CaNiPtGe2 (I-4m2)
functional: r2SCAN
λ at the reflectance dip: 510 nm
R_min at the reflectivity dip: 38 %

Gd5Sn4 (Pnma)
functional: r2SCAN
V/N: 28.8 Å³/atom

LiLaSe2 (R-3m)
functional: r2SCAN+rVV10
hole effective mass mh* in the (001) plane: 2.1 m_e
mh* along c: 0.47 m_e

Cs6K3AlSb4 (P63/mmc)
functional: r2SCAN with spin–orbit coupling
VB spin splitting: 0.00 meV
spin-splitting parameter α of the valence band: 0.00 eV Å
energy separation of the spin-split conduction bands: 0.00 meV
spin-splitting coefficient α for conduction electrons: 0.00 eV Å